Cd₃HgSSe₃ (Amm2, no. 38) was studied in LAK (remark: doubtful: it includes the strain energy of another functional's geometry), where its formation energy referenced to the Amm2 phases of Cd₄SSe₃ and Hg₄SSe₃ equals 7.535 meV per atom.